r²SCAN + spin-orbit coupling run on Hf2Ag [I4/mmm], r2SCAN structure finished: specific Sharvin conductance, (001) plane = 0.301 ×10¹⁵ S/m², specific Sharvin conductance, (100) plane = 0.373 ×10¹⁵ S/m², specific Sharvin conductance, (110) plane = 0.374 ×10¹⁵ S/m², specific Sharvin conductance, (101) plane = 0.366 ×10¹⁵ S/m², specific Sharvin conductance, (111) plane = 0.372 ×10¹⁵ S/m²
vdW-DF2 run on AlCl3 adsorbed on W(110)-(2×1)-O with 0.5 ML O in threefold hollows, undissociated, 0.88 molecules/nm² (remark: not checked against measurements; at best metastable, as a reacted form is lower in r2SCAN+rVV10) finished: adsorption energy E_ads, with ½ E(Al2Cl6) as the adsorbate reference = -0.93 eV
r²SCAN+rVV10 run on a free-standing (112) film of 8 cation layers cut from tetragonal (P42/nmc) HfO2, indexed on a 3.6 × 3.6 × 5.2 Å cell, with 5 H2O taken up on each face per 36 Å² cell (remark: not checked against measurements) finished: ΔE_bulk of the parent phase relative to the m-phase (P21/c) = 127.8 meV per cation
rev-vdW-DF2//r²SCAN+rVV10 run on GaCl3 adsorbed on α-cristobalite SiO2(101) with 4.9 single silanols per nm², coverage 0.61 per nm², intact (remark: the same calculation in r2SCAN+rVV10 missed its lab check; counts from the monomer, though the vapour can be largely dimers) finished: E_ad (negative values indicate attraction to the surface) = -1.09 eV
r²SCAN on r²SCAN+rVV10 geometries run on O-precovered Ru(0001) (0.25 ML, hcp sites, 2×2), intact adsorbed O2, θ = 0.99 nm⁻² (remark: at best metastable, as a reacted form is lower) finished: Φ_(surface+adsorbate) = 5.58 eV
B3LYP-D4/C-PCM run on the aqueous cleavage of the Si-H bond of Si(SiH3)3-H (a cluster model of silicon) by OH⁻, 3 further explicit waters, etchant at 1 mol/L, associative path (remark: this method missed its lab check) finished: Gibbs free energy rise ΔG (25 °C, between the two barrier-defining points of ωB97M-V) = 85.6 kJ mol⁻¹
PBEsol run on c-indium oxide, V_In, S6 site of the In sublattice, net charge -3 (remark: a lower structure may have been missed; this charge state may not be the stable one) finished: vacancy–O distance (6 nearest O atoms) = 2.44 Å
LC-ωPBE-D3(BJ)/SMD//B3LYP-D4 run on wet-etch step in which aqueous F⁻ breaks the Ti-N bond of TiF3-NH2 (a surface cluster model of surface-oxidized titanium nitride), with 3 extra explicit water molecules and 1 M etchant, route where the new group first attaches to the metal (remark: this method missed its lab check; the metal has fewer neighbors than in many solids, so may react far more easily than its film; the metal may hold too few waters; ωB97M-V's barriers on metals are below measured ones) finished: Gibbs energy of activation at 25 °C taken as the largest increase from the reactants or any preceding minimum = 39.1 kJ mol⁻¹, log₁₀(k_TST/s⁻¹) per bond (25 °C, [etchant] = 1 M) = 6.0